Simulation summary

compound; symmetry; system; functional; quadrupolar coupling constant C_Q of ¹¹⁵In [MHz]; Voronoi spin population of the atom [electrons]
InGaZnO4; P2/m; vacancy of In next to interstitial H, Ga and Zn ordered in rows, charge -1, spin 1/2, on the In site with 6 O at a mean 2.19 Å, about Cs symmetry, nucleus: In with 6 O at 2.10 to 2.27 Å, 2.23 Å from the atom with the most spin, mean of 2 alike; r²SCAN on HSE06 geometries; 143; -0.006
bixbyite In2O3; Ia-3; Si on In's site next to interstitial O, charge +2, spin 1/2, on the In site with 6 O at a mean 2.19 Å, about C1 symmetry, nucleus: In with 6 O at 2.10 to 2.31 Å, 3.22 Å from the atom with the most spin; PBEsol on HSE06 geometries; 192; 0.002